First-principles data

r²SCAN predicts that platinum replacing palladium (4-fold site) in CuPd2Co3Se8 (space group R3m) (1 of 4 replaced) has an energy of substitution of 0.3 eV.
HSE predicts that Au7GaCa6 (space group P1) (middle pair) has a density of states N(E) averaged over approximately E_F ± 0.4 eV of 0.400 states/eV per atom.
r²SCAN gives oxygen replacing nitrogen (site 1 of 2) in Zr5ScN6 (space group C2/m) (1 of 18 replaced) a density of states N(E) averaged over approximately E_F ± 0.4 eV of 0.306 states/eV per atom.
OFR2 gives GaRhIr5Mo (space group Pmmm) a theoretical band gap of 0.0 eV.
HSE gives NiZnLaGe2 (100) (space group I-4m2) (6.2 Å thick) a theoretical band gap of 0.0 eV.
MACE-MPA-0 (machine-learned potential) predicts that SbAs3N4O4 (space group P1) has a compression modulus of 23 GPa.
DD-RSH-CAM predicts that tantalum replacing germanium in chalcopyrite ZnGeAs2 (space group I-42d) (1 of 8 replaced) (remark: doubtful) has a theoretical largest energy gap near the Fermi level of 0.531 eV. In experiments on undoped ZnGeAs2 (chalcopyrite, I-42d), the band gap is 1.15 eV (at Γ).
r²SCAN predicts that gold replacing iron (site 2 of 2) in FeSi2 (space group Cmce) (1 of 8 replaced) has an energy of substitution of 2.9 eV.
optPBE-vdW predicts that ZnAu4Ge (100) (space group Fddd) (9.4 Å thick) (remark: doubtful) has a density of states N(E) averaged over approximately E_F ± 0.2 eV of 0.301 states/eV per atom.
rMS-RPBEl predicts that AlIn2As3 (110) (space group C222_1) (16.9 Å thick) (remark: doubtful: it includes the strain energy of another functional's geometry) has a surface energy of 0.7 J/m^2.
GGA-PBEsol gives AlNiCa (space group Pbcm) a volume of 19 Å^3/atom.
PBEsol+D3(BJ) gives antimony replacing zinc in ZnBa2O2Cl2 (space group C2/m) (1 of 6 replaced) a total magnetic moment per cell of 1.003 Bohr magnetons and a largest on-site spin moment of 0.282 Bohr magnetons.
LDA predicts that layered perovskite RuSr2O4 (space group I4/mmm) has a density of states N(E) averaged over approximately E_F ± 0.2 eV of 0.465 states/eV per atom.
r²SCAN gives the (010) surface of TiCo (space group Pnma) (8.1 Å film) a density of states N(E) averaged over approximately E_F ± 0.2 eV of 0.750 states/eV per atom.
HSE gives SnPb2S2Se (space group P1) a theoretical largest energy gap near the Fermi level of 0.274 eV and a theoretical electronic gap between occupied and empty levels of 0.274 eV.
GGA-PBEsol gives a (110) film of NiAlP (about 12 Å thick (on the ordered crystal's own axes)) a theoretical band gap of 0.0 eV.
r²SCAN predicts that Y2Sb (space group I4/mmm) has a volume of 28 Å^3/atom.
GGA-PBEsol predicts that ThNa2As2 (10-11) (space group P-3m1) (17.2 Å thick) has a surface energy of 1.4 J/m^2.
MACE-MPA-0+D3(BJ) (machine-learned potential) gives NaO (space group P-6m2) a Hill-averaged shear modulus G_H of 23.45 GPa, a Young's modulus (Voigt–Reuss–Hill average) of 61.18 GPa, a second-order elastic constant C11 of 97.78 GPa, a second-order elastic constant C12 of 56.93 GPa, a second-order elastic constant C13 of 11.83 GPa and a second-order elastic constant C33 of 115.0 GPa.
r²SCAN gives a neutral hydrogen interstitial in WTaS3Se (space group Pm) (24-atom host supercell) a density of states N(E) averaged over approximately E_F ± 0.4 eV of 0.338 states/eV per atom.
PET-OMat-S (machine-learned potential) gives sodium replacing strontium in SnRh3Sr2 (space group R-3m) (1 of 8 replaced) an energy of substitution of 1.1 eV.
GGA-PBEsol gives SnGaAu4Sb2 (100) (space group I4/mmm) (8.4 Å thick) a density of states N(E) averaged over approximately E_F ± 0.2 eV of 0.474 states/eV per atom.
HSEsol predicts that beta-AlLiH4 (001) (10.4 Å thick) has a CBM depth below vacuum of 2.0 eV.
SevenNet-l3i5 (machine-learned potential) gives a neutral actinium-on-cesium antisite in AcCsS2 (space group R3m) (28-atom supercell, referenced to the pure elements) a defect formation enthalpy ΔH_f of -0.7 eV.
r²SCAN predicts that a neutral barium-site vacancy (6-fold site) in Ba4N2HBr (space group R-3m) (32-atom host supercell) has a total magnetic moment per cell of 2 Bohr magnetons and a largest on-site spin moment of 0.635 Bohr magnetons.
MACE-MPA-0 (machine-learned potential) gives xenotime-type ScAsO4 (110) (7.1 Å thick) a surface energy of 0.7 J/m^2.
HSE predicts that tin replacing indium in In3Rh2Hf3 (space group P31m) (1 of 18 replaced) has a density of states N(E) averaged over approximately E_F ± 0.4 eV of 0.333 states/eV per atom.
r²SCAN gives AlGa2Ta (100) (space group I4/mmm) (11.4 Å thick) an E_vac − E_F of 4.3 eV.
r²SCAN gives CaSr6Ba2 (001) (space group C2/m) (11.9 Å thick) a density of states N(E) averaged over approximately E_F ± 0.2 eV of 1.544 states/eV per atom.
r²SCAN+rVV10+SOC predicts that CuAgCaSi2 (space group I-4m2) has a theoretical band gap of 0.0 eV.
GGA-PBEsol predicts that zinc replacing magnesium (site 5 of 5) in CoMg15 (space group P-6m2) (1 of 45 replaced) has an energy of substitution of 0.0 eV.
LDA gives a neutral rubidium-site vacancy (5-fold site) in RbSO2H (space group C2/m) (40-atom supercell, referenced to the pure elements) (remark: doubtful: it includes the strain energy of another functional's geometry) a defect formation enthalpy ΔH_f of 4.5 eV.